[RPBE] Mo (Im-3m), ordered alloy with Cd on 1 of 16 Mo sites, neutral Mo15Cd cell of symmetry Pm-3m: average lattice parameter a referred to the host unit cell = 3.192 Å
[DFT (r2SCAN)] Ru (P63/mmc), ordered alloy with Be on 1 of 16 Ru sites, neutral Ru15Be cell of symmetry P-6m2: average lattice parameter a referred to the host unit cell = 2.694 Å, mean c lattice constant per host cell = 4.234 Å